Simulation summary

| Crystal | Symmetry | Theory | T_vis (daylight, 200 nm thick film) [%] |
|---|---|---|---|
| Sr2As | I4/mmm | r2SCAN | 5 |